First-principles data

[GGA-PBEsol] boundary diffusion of F in hcp Ru along the (10-12)[1-210] symmetric tilt boundary (remark: the same calculation in r2SCAN missed its lab check): Em(F_Ru–V_Ru) along [1-210] = 2.22 eV, Em(F_Ru–V_Ru) along [10-1-1] = 2.94 eV, interstitial F migration energy along [1-210] = 0.61 eV, interstitial F migration energy along [10-1-1] = 2.72 eV